DFT results

At the rev-vdW-DF2 level, atomic C on I-precovered Mo(110) (6.2 I/nm²) (slab cell with a surface area of 1.12 nm²) (remark: this method missed its lab check on clean surfaces) shows a formation energy with CH4(g) and H2(g) as reference states of 1.10 eV and a change in E_ads with respect to the pristine surface (positive = less strongly bound) of 0.23 eV.
According to r2SCAN, O_C near the interface of SiO2 with the polar (0001) and (000-1) faces of 4H-SiC (6.2 Å into the 4H-SiC from interface 2, the C face, (000-1), of 4H-SiC against SiO2, at a site bonded to 4 Si, Fermi level at the VBM of 4H-SiC, against O2 molecules and graphite) (remark: one site in one model; not checked against measurements) has a defect formation energy in charge state +2 of -3.45 eV, a defect formation energy in charge state +1 of -1.77 eV and a defect formation energy in charge state 0 of 0.28 eV.
According to HISS, interstitial H near the interface of HfSiO4 on Si(001) (0.2 Å into the amorphous HfSiO4 from interface 1, the upper (001) face of Si against HfSiO4, bonded to 1 Hf + 1 Si at charge +1, bonded to 1 Si at charge -1, Fermi level at the VBM of Si, against H2 molecules) (remark: one site in one model; includes a wider rearrangement of the stack; not converged with the cell's size; not checked against measurements) has a defect formation energy in charge state +1 of -1.29 eV.
According to RPBE//rev-vdW-DF2, AlH2 adsorbed on the (10-11) facet of Ni2Al3 with Al as the terminating layer (remark: the same calculation in rev-vdW-DF2 missed its lab check) has a formation energy with respect to solid Al and gas-phase H2 of -0.32 eV.
According to optB88-vdW//rev-vdW-DF2, SiHI2 on Si-terminated TaSi2(10-12) with 6.5 I atoms per nm² preadsorbed (slab cell with a surface area of 1.53 nm²) (remark: the same calculation in rev-vdW-DF2 missed its lab check on clean surfaces; the surface itself rearranges; the layer rearranges into a higher form than its reference, and a lower one may exist; the search may have missed a lower arrangement of the layer) has a reaction energy to form it from the gases HI, SiH4 and H2 of -1.01 eV.
At the rev-vdW-DF2 level, the CHNC adsorbate on the Al/Ru-terminated RuAl(110) facet (remark: this method missed its lab check) shows a reaction energy to form it from the gases CH4, NH3 and H2 of 3.32 eV.
According to r2SCAN+rVV10//rev-vdW-DF2, O-precovered Rh(211) (5.6 O per nm²) with adsorbed CCH2CHC (slab cell with a surface area of 1.07 nm²) (remark: the same calculation in rev-vdW-DF2 missed its lab check on clean surfaces; the layer rearranges into a higher form than its reference, and a lower one may exist; the search may have missed a lower arrangement of the layer; the slab's lower magnetic state isn't used) has a formation energy with CH4(g) and H2(g) as reference states of 4.54 eV and a change in E_ads with respect to the pristine surface (positive = less strongly bound) of 0.80 eV.
At the r2SCAN level, Cu_i point defect near the SiO2-on-Si3N4 interface (0.5 Å into the amorphous SiO2 from interface 2, bonded to 2 N + 2 O at charge +2, bonded to 1 N + 1 O + 2 Si at charge -1, Fermi level at the VBM of amorphous Si3N4, against fcc Cu) (remark: one site in one model; not checked against measurements) shows a defect formation energy in charge state +2 of 1.23 eV and a defect formation energy in charge state 0 of 3.20 eV.
At the DD-PBE0 level, fluorine incorporated in place of oxygen in an amorphous In-Ga-O network (In-to-Ga ratio of 1 to 5) (O site, originally CN = 3 with r(O–Ga) = 1.85, 1.85, 1.89 Å, EC − EF = 0, w.r.t. ½F2 and ½O2) (remark: a learned potential made the glass; not checked against measurements; one site in one model; includes a lasting rearrangement of the glass) shows a formation energy in charge state +1 of 0.53 eV.
According to HSE06, Ge on Si's site near the interface of SiO2 on Si0.75Ge0.25(110) strained to Si (5.0 Å into the amorphous SiO2 from interface 1, at a site bonded to 4 O, Fermi level at the VBM of Si0.75Ge0.25, against Ge and Si) (remark: one site in one model; not checked against measurements) has a defect formation energy in charge state 0 of 3.78 eV.
According to rev-vdW-DF2, SiF2CH3 adsorbed on Si-terminated ZrSi2(021) (axes c < a < b) (remark: this method missed its lab check) has a formation energy relative to CH4(g), SiH4(g), HF(g) and H2(g) of -3.35 eV.
According to HSE06, a germanium vacancy (V_Ge) near the interface of SiO2 with (001)-oriented Si0.5Ge0.5 biaxially strained to match silicon (3.7 Å deep on the Si0.5Ge0.5 side of interface 1, site with 1 Ge and 3 Si bonds, EF = E_VBM(Si0.5Ge0.5), μ from Ge) (remark: one site in one model; not checked against measurements) has a defect formation energy in charge state 0 of 2.13 eV, a defect formation energy in charge state -1 of 2.70 eV and a defect formation energy in charge state -2 of 3.42 eV.
At the r2SCAN level, N_O defect near the interface between amorphous Al2O3 and the amorphous InGaZn4O7 beneath it (6.4 Å into the amorphous InGaZn4O7 from interface 1, at a site bonded to 1 Ga + 1 In + 2 Zn, Fermi level at the VBM of amorphous InGaZn4O7, against N2 molecules and O2 molecules) (remark: one site in one model; includes a wider rearrangement of the stack; not checked against measurements) shows a defect formation energy in charge state +2 of 3.14 eV and a defect formation energy in charge state +1 of 3.72 eV.
According to HISS, Si on Al's site near the interface of Al2O3 on Si(001) (2.5 Å into the amorphous Al2O3 from interface 2, the lower (001) face of Si against Al2O3, at a site bonded to 4 O, Fermi level at the VBM of Si, against Si and fcc Al) (remark: one site in one model; includes a wider rearrangement of the stack; a hybrid's energy for a metal is a doubtful reference; not checked against measurements) has a defect formation energy in charge state +1 of 0.36 eV.
According to r2SCAN, interstitial O in amorphous In-Zn oxide (In:Zn = 2:1) (at a site where it rests at charge 0 as a peroxide ion, with O bonded to In at 2.21 Å, In at 2.37 Å, and O bonded to In at 2.18 Å, In at 2.18 Å, Fermi level at the conduction band minimum, against ½O2) (remark: a learned potential made the glass; not checked against measurements, and a related check on crystals missed; one site in one model; includes a lasting rearrangement of the glass) has a formation energy in charge state 0 of 0.42 eV and a formation energy in charge state -2 of -0.42 eV.
According to RPBE//rev-vdW-DF2, SiH2CH3 on iPr-amd-precovered Co/Si-terminated CoSi(100) (1.3 iPr-amd/nm²) (1.56 nm² cell, iPr-amd: N,N'-diisopropylacetamidinate) (remark: the same calculation in rev-vdW-DF2 missed its lab check on clean surfaces) has a reaction energy to form it from the gases CH4, SiH4 and H2 of -0.02 eV.
At the HISS level, S on O's site near the interface of amorphous HfO2 on monolayer WS2 (1.3 Å into the amorphous HfO2 from interface 1, at a site bonded to 3 Hf, Fermi level at the VBM of monolayer WS2, against orthorhombic S8 and O2 molecules) (remark: one site in one model; includes a wider rearrangement of the stack; not checked against measurements) shows a defect formation energy in charge state +2 of 1.28 eV.
According to HISS, an As vacancy near the interface of pseudomorphic Al0.25Ga0.75As on GaAs(001) (6.4 Å into the GaAs from interface 1, at a site bonded to 4 Ga, Fermi level at the VBM of GaAs, against grey As) (remark: one site in one model; not checked against measurements) has a defect formation energy in charge state +3 of 2.99 eV, a defect formation energy in charge state +2 of 3.27 eV, a defect formation energy in charge state +1 of 3.34 eV, a defect formation energy in charge state 0 of 4.34 eV and a defect formation energy in charge state -1 of 5.26 eV.
According to rev-vdW-DF2, Si/Ti-terminated Ti5Si3(0001) with adsorbed cyclo-CH(SiCl2)CHCHCHCH (remark: this method missed its lab check; the program warned about an electronic state; some starts fell apart, so it may be short-lived) has a formation energy relative to HCl(g), SiH4(g), CH4(g) and H2(g) of 1.12 eV.
According to r2SCAN, interstitial H atom in the vicinity of the a-Al2O3/a-Si3N4 interface (4.0 Å deep into amorphous Si3N4 (interface 2), Q = +1 bonded to 1 N, Q = -1 bonded to 1 N, Fermi level at the valence band maximum of the amorphous Si3N4, with respect to H2 molecules) (remark: one site in one model; the H stays a proton, with its electrons on the stack's own atoms; not checked against measurements) has a defect formation energy in charge state 0 of 2.00 eV and a defect formation energy in charge state -1 of 1.88 eV.
According to HISS, Ti on Si's site near the interface of pseudomorphic Si0.75Ge0.25 on Si(001) (2.0 Å into the Si from interface 1, at a site bonded to 4 Si, Fermi level at the VBM of Si0.75Ge0.25, against hcp Ti and Si) (remark: one site in one model; a hybrid's energy for a metal is a doubtful reference; not checked against measurements) has a defect formation energy in charge state 0 of 2.02 eV and a defect formation energy in charge state -1 of 2.70 eV.
At the HSE06 (relaxed in HSE06) level, Cl interstitial in amorphous In-Ga-O (In:Ga = 1:2) (where at net charge -1 it sits as a chloride ion forming a 2.62 Å Cl–Ga bond plus 2.81 Å and 2.83 Å Cl–In bonds, electron chemical potential at the CBM, referred to (1/2)Cl2) (remark: a learned potential made the glass; not checked against measurements; one site in one model) shows a formation energy in charge state -1 of -0.71 eV.
According to RPBE//rev-vdW-DF2, COOH adsorbed on ethylbenzene-precovered Ru(10-15) (1.8 PhEt/nm²) (1.69 nm² cell, PhEt: ethylbenzene) (remark: the same calculation in rev-vdW-DF2 missed its lab check on clean surfaces) has a reaction energy to form it from the gases H2O, CH4 and H2 of 1.34 eV.
According to HISS, substitutional Cl at the O site in a-InGaZnO with In:Ga:Zn = 1:1:2 (O site with d(O–Zn) = 1.98, 2.13 Å and d(O–In) = 2.11, 2.21 Å in the defect-free cell, εF at CBM, μ = ½E(Cl2) and ½E(O2)) (remark: a learned potential made the glass; not checked against measurements; one site in one model; includes a lasting rearrangement of the glass) has a formation energy in charge state +1 of 2.31 eV.
At the RPBE//rev-vdW-DF2 level, Si(CH3)(N(CH3)2) on W(110) (remark: the same calculation in rev-vdW-DF2 missed its lab check) shows a formation energy relative to CH4(g), SiH4(g), NH3(g) and H2(g) of 1.20 eV.
At the r2SCAN+rVV10//rev-vdW-DF2 level, SiBr adsorbed on Si-terminated Mo3Si(110) precovered with 17.7 Si per nm² (1.35 nm² cell) (remark: the same calculation in rev-vdW-DF2 missed its lab check on clean surfaces; the surface itself rearranges; the search may have missed a lower arrangement of the layer) shows a reaction energy to form it from the gases SiH4, HBr and H2 of -1.67 eV and a change in E_ads with respect to the pristine surface (positive = less strongly bound) of -0.08 eV.
At the r2SCAN level, N_O defect near the interface between amorphous Al2O3 and the amorphous InGa3Zn2O8 beneath it (1.2 Å into the amorphous Al2O3 from interface 1, at a site bonded to 2 Al + 1 Ga, Fermi level at the VBM of amorphous InGa3Zn2O8, against N2 molecules and O2 molecules) (remark: one site in one model; not checked against measurements) shows a defect formation energy in charge state 0 of 4.93 eV and a defect formation energy in charge state -1 of 6.07 eV.
According to r2SCAN+rVV10//rev-vdW-DF2, SiH2CH3(ads) on (Ni,Si)-terminated NiSi(111) with Cl preadsorbed at 6.9 nm⁻² (slab cell with a surface area of 1.16 nm²) (remark: the same calculation in rev-vdW-DF2 missed its lab check on clean surfaces) has a reaction energy to form it from the gases CH4, SiH4 and H2 of -0.53 eV and a change in E_ads with respect to the pristine surface (positive = less strongly bound) of 0.27 eV.
According to DD-PBE0, interstitial O in amorphous Ga-Zn oxide (Ga:Zn = 5:1) (at a site where it rests at charge 0 as a peroxide ion, with O bonded to Ga at 1.89 Å, and O bonded to Ga at 1.93 Å, Ga at 1.96 Å, Fermi level at the conduction band minimum, against ½O2) (remark: a learned potential made the glass; not checked against measurements, and a related check on crystals missed; a single hole may be bound too weakly; one site in one model; a lower form of another sort isn't counted) has a formation energy in charge state -1 of -0.40 eV.
At the PBEsol on r2SCAN geometries level, a neutral vacant Al site in NbAl3 [I4/mmm] (remark: not checked against measurements) shows an E_f (bulk Al reference) of 2.29 eV.
At the optB88-vdW//rev-vdW-DF2 level, c-C(CH3)(SiCl)CHCHCHCH adsorbed on HfSi(210) with Si termination (cell axes b < c < a) (remark: the same calculation in rev-vdW-DF2 missed its lab check; some starts fell apart, so it may be short-lived) shows a formation energy relative to CH4(g), SiH4(g), HCl(g) and H2(g) of 3.82 eV.
According to HSE06 (relaxed in HSE06), F on O's site in amorphous Ga-Zn oxide (Ga:Zn = 1:1) (at an O site originally bonded to Ga at 1.84 Å, Ga at 1.89 Å, Zn at 1.91 Å, Fermi level at the conduction band minimum, against ½F2 and ½O2) (remark: a learned potential made the glass; not checked against measurements; one site in one model; includes a lasting rearrangement of the glass) has a formation energy in charge state +1 of -0.06 eV.